{"compound": "Fm-3m Al(100) on Fd-3m C(100)", "method": "r²SCAN+rVV10", "minimum interfacial distance [Å]": 1.96}
{"compound": "monoclinic Ta2Se3(10-1) on top of cubic Rb2Te(110)", "method": "r²SCAN+rVV10", "minimum interfacial distance [Å]": 3.25, "interfacial dipole energy [eV]": 1.36}
{"compound": "Fm-3m ErSb(100) on F-43m ZnS(100)", "method": "r²SCAN+rVV10", "minimum interfacial distance [Å]": 2.56, "interfacial dipole energy [eV]": -0.238}
{"compound": "I4/m Nb5Se4(100) on Pmc21 AlGaN2(010) [wurtzite (10-10)]", "method": "r²SCAN+rVV10", "minimum interfacial distance [Å]": 1.98, "interfacial dipole energy [eV]": -0.169}
{"compound": "hexagonal YCu5(0001) on top of cubic GaSb(111)A", "method": "r²SCAN+rVV10", "minimum interfacial distance [Å]": 2.44, "interfacial dipole energy [eV]": 0.298}
{"compound": "cubic Ir(111) on top of cubic BaSnO3(110), fit 3", "method": "r²SCAN+rVV10", "minimum interfacial distance [Å]": 1.95, "interfacial dipole energy [eV]": 0.646}
{"compound": "B1 LaBi(100) on top of cubic CaO(100), fit 2", "method": "r²SCAN+rVV10", "minimum interfacial distance [Å]": 2.30, "interfacial dipole energy [eV]": 1.77}
{"compound": "rhombohedral PdCoO2(01-12) on top of rhombohedral CdCN2(11-20)", "method": "r²SCAN+rVV10", "minimum interfacial distance [Å]": 2.12, "interfacial dipole energy [eV]": 0.797}
{"compound": "D019 Ti3Al(0001) on top of trigonal CaO2H2(0001)", "method": "r²SCAN+rVV10", "minimum interfacial distance [Å]": 2.06, "interfacial dipole energy [eV]": 3.20}
{"compound": "cubic BaO(100) on top of cubic Si(111), fit 4", "method": "r²SCAN+rVV10", "minimum interfacial distance [Å]": 1.64}
{"compound": "Pm-3m NbIr3(111) on P63mc AlN(11-20)", "method": "r²SCAN+rVV10", "minimum interfacial distance [Å]": 2.06, "interfacial dipole energy [eV]": 1.01}
{"compound": "rhombohedral NiS(10-11) on top of hexagonal BeO(11-20)", "method": "r²SCAN+rVV10", "minimum interfacial distance [Å]": 2.06, "interfacial dipole energy [eV]": 0.324}
{"compound": "orthorhombic Nb2B3(010) on top of cubic perovskite KTaO3(110)", "method": "r²SCAN+rVV10", "minimum interfacial distance [Å]": 1.94, "interfacial dipole energy [eV]": -0.261}
{"compound": "Pnma Co2Si(100) on Fd-3m C(110), fit 2", "method": "r²SCAN+rVV10", "minimum interfacial distance [Å]": 1.89}
{"compound": "CsCl-type VTc(111) on top of cubic CdF2(111)", "method": "r²SCAN+rVV10", "minimum interfacial distance [Å]": 1.88, "interfacial dipole energy [eV]": -0.415}
{"compound": "face-centered cubic Pt(110) on top of cubic Rb2PtCl6(110)", "method": "r²SCAN+rVV10", "minimum interfacial distance [Å]": 2.29, "interfacial dipole energy [eV]": 0.121}
{"compound": "P63/mmc Nb4AlC3(0001) on Pmc21 AlGaN2(100) [wurtzite (11-20)]", "method": "r²SCAN+rVV10", "minimum interfacial distance [Å]": 2.21, "interfacial dipole energy [eV]": 0.401}
{"compound": "MAX-phase Zr2InN(0001) on top of trigonal CaO2H2(0001)", "method": "r²SCAN+rVV10", "minimum interfacial distance [Å]": 2.23, "interfacial dipole energy [eV]": 3.43}
{"compound": "hexagonal Yb3Si5(10-10) on top of trigonal InSiTe3(0001)", "method": "r²SCAN+rVV10", "minimum interfacial distance [Å]": 3.04, "interfacial dipole energy [eV]": -1.25}
{"compound": "AlB2-type ThNi2(10-11) on top of hexagonal AlN(10-10)", "method": "r²SCAN+rVV10", "minimum interfacial distance [Å]": 2.35, "interfacial dipole energy [eV]": -0.653}
{"compound": "hexagonal Zr5Ge3(0001) on top of cubic ThO2(111)", "method": "r²SCAN+rVV10", "minimum interfacial distance [Å]": 2.11, "interfacial dipole energy [eV]": 1.65}
{"compound": "fcc Co(110) on top of cubic CuI(110)", "method": "r²SCAN+rVV10", "minimum interfacial distance [Å]": 2.46, "interfacial dipole energy [eV]": 0.575}
{"compound": "face-centered cubic Au(111) on top of cubic HgF2(111), fit 2", "method": "r²SCAN+rVV10", "minimum interfacial distance [Å]": 2.38, "interfacial dipole energy [eV]": -1.06}
{"compound": "tetragonal TaP(001) on top of trirutile ZnSb2O6(100)", "method": "r²SCAN+rVV10", "minimum interfacial distance [Å]": 1.81, "interfacial dipole energy [eV]": -1.47}